Simulation summary

Stillinger-Weber (force field) predicts that Cd3Zn3S2Te4 (space group P3m1) (+1.12% shear strain between [1-100] and [0001]) (remark: without LO-TO splitting) has a highest phonon wavenumber at q = 0 (without LO–TO splitting) of 390 cm^-1.

PBEsol gives BaSrGa4 (space group F-43m) an electrical resistivity at 300 K of 34.7 uOhm cm.

PET-OMat-S (machine-learned potential) predicts that Rh3Ir (space group Pm-3m) (+3% uniaxial strain along [001]) has a wavenumber of the lowest-lying optical phonon at the Brillouin zone centre (negative if imaginary) of 127.1 cm^-1.

r²SCAN+D3(BJ)-ATM predicts that K2RbBiF6 (space group R3) (+2% biaxial strain in the (11-20) plane) has a ⟨ε_∞⟩ of 2.092 and a direction-averaged n(0) of 1.446.

r²SCAN+rVV10+SOC predicts that Hf2TiTe6 (space group P-3m1) has a cell volume per atom of 29.5 Å3/atom.

In experiments on unstrained Ta (Im-3m), the band gap is 0 eV (a metal, no gap). HISS+SOC predicts that Ta (tantalum) (space group Im-3m) (+2.4% uniaxial strain along [111]) has a computed bandgap energy of 0.00 eV.

PBEsol gives Zn5S2SeTe2 (space group Cm) (+2% biaxial strain in the (001) plane) a computed bandgap energy of 1.00 eV.

PBEsol predicts that SnC4Si (space group P1) (remark: doubtful: the cells may differ in a second way, such as a distortion that only some of them made, so their differences needn't come from the stated change) has a cell volume per atom of 11.1 Å3/atom.

rVV10 gives Ti3S3Se2Te (space group R3) (at 1 GPa) a cell volume per atom of 21.6 Å3/atom.

mBEEF predicts that PdSnF6 (space group R-3) (+1.5% biaxial strain in the (0001) plane, other dimensions held) has a computed bandgap energy of 0.00 eV.

HSE06 gives KNa2BN2 (space group I4/mmm) a computed bandgap energy of 3.06 eV.

HSE06 gives NaBaLaI6 (space group P3) a wavenumber of the lowest-lying optical phonon at the Brillouin zone centre (negative if imaginary) of 42.77 cm^-1.

HSE06 gives BaYPd2P2 (space group P-3m1) a wavenumber of the lowest-lying optical phonon at the Brillouin zone centre (negative if imaginary) of 74.12 cm^-1.

PBEsol gives BaTiN2 (space group I-42d) (at 10 GPa) (remark: without LO-TO splitting) a highest phonon wavenumber at q = 0 (without LO–TO splitting) of 885 cm^-1.

r2SCAN gives Mg2In2BrCl5 (space group I4/mmm) an effective mass of electrons of 0.39 m_e.

r²SCAN+D3(BJ) predicts that TaF4 (tantalum tetrafluoride) (space group I4/mmm) (-3% biaxial strain in the (001) plane) has an a of 3.943 Å, a crystallographic density D_x of 7.023 g cm⁻³, an avg. NN distance r_NN of 1.927 Å, a minimum first-shell coordination distance d_min of F of 1.897 Å and a largest F–ligand distance in the first coordination shell of 1.971 Å.